DFT results

Compound & Symmetry & System & Method & Remark & Result \\
\hline
monoclinic HfO2 & - & complex formed by an interstitial H atom and Al at the Hf position, charge +1, spin 1/2, about C1 symmetry, nucleus: Hf with 7 O at 2.02 to 2.25 Å, 2.2 Å from the atom with the most spin & DD-PBE0 on HSE06 geometries & a lower, rearranged state exists & atomic spin population (Voronoi partitioning) -0.007 electrons \\
α-quartz SiO2 & P3221 & Al at the Si position, charge 0, spin 1/2, about C1 symmetry, nucleus: Si with 4 O at 1.59 to 1.67 Å, 1.67 Å from the atom with the most spin & HSE & HSE06, which gave the structure, may spread the hole too far & atomic spin population (Voronoi partitioning) -0.009 electrons; atomic s spin population ρ_s (PAW sphere) -0.004 electrons; p-orbital spin population in the atom's PAW sphere -0.009 electrons; N_d↑ − N_d↓ in the atom's PAW sphere -0.001 electrons \\
Si-I & - & complex formed by an interstitial Cr atom and an Al substitutional, charge +1, spin 2, about Cs symmetry, nucleus: Si with 4 Si at 2.33 to 2.41 Å and 1 Cr at 2.55 Å, 2.55 Å from the atom with the most spin & r²SCAN on HSE06 geometries & - & atomic spin population (Voronoi partitioning) 0.062 electrons \\
4H-SiC & - & Cr at the Si position, 4H polytype, charge 0, spin 1, on the quasi-cubic site of Si, about C3v symmetry, nucleus: Cr with 4 C at 1.94 to 1.97 Å, part of the defect and with the most spin & HSE & - & atomic spin population (Voronoi partitioning) 2.212 electrons; atomic s spin population ρ_s (PAW sphere) 0.023 electrons; p-orbital spin population in the atom's PAW sphere -0.010 electrons; N_d↑ − N_d↓ in the atom's PAW sphere 2.187 electrons \\